Simulation summary

## Si-I, germanium–nitrogen defect pair ($\mathrm{Ge_{Si}}$–$\mathrm{N_{i}}$), charge 0, spin 1/2, about Cs symmetry, nucleus: Si with 1 N at 1.76 Å, 2 Si at 2.33 Å and 1 Ge at 2.49 Å, 3.0 Å from the atom with the most spin
HSE06 results
remark: the isotropic part lacks core polarization
isotropic hyperfine interaction with the ²⁹Si nucleus: -53.9 MHz
²⁹Si anisotropic hyperfine parameter b (with A∥ = a + 2b): -1.50 MHz